{"formula": "GaN (P63mc) with Sc on 1.39% of the Ga sites (6.1×10²⁰ cm⁻³)", "case": "periodic array of neutral dopants, at the undoped r2SCAN lattice, no spin-orbit coupling", "xc": "r2SCAN", "remark": "not checked against measurements", "mean energy of the Sc d level in the conduction band (above the valence band edge) [eV]": 4.77, "bottom of the Sc d level in the conduction band (above the valence band edge) [eV]": 4.59, "top of the Sc d level in the conduction band (above the valence band edge) [eV]": 5.25, "filling of the Sc d level in the conduction band [%]": 0.0, "share on Sc of the Sc d level in the conduction band [%]": 47}